Simulation summary

At the r2SCAN level, the (2-1-13) surface of BaLaN3Nb2O3 (space group R3) shows a surface energy of 1.21 J/m2.

At the r2SCAN level, Mg5S4Se (space group R3m) (temperature: 300, grain: 20) shows a c-axis κ_lat at room temperature from first-principles Boltzmann transport (r²SCAN) of 9.96 W/mK.

According to r2SCAN, Gd2Ge2O7 (space group P1) (remark: the magnetic order is undecided) has a magnetic moment of 0.00 μ_B/atom.

At the r²SCAN+rVV10 level, the (011) surface of (NO)(B2F7) (space group P1) (remark: perhaps lowered by a distortion) shows a surface energy of 0.20 J/m2.